DFT results

compound; space group; case; theory; magnetic moment per atom [Bohr magnetons per atom]
K3ReH6; Fm-3m; (110) surface, 6.0 Å film; PBEsol+SOC; 0.19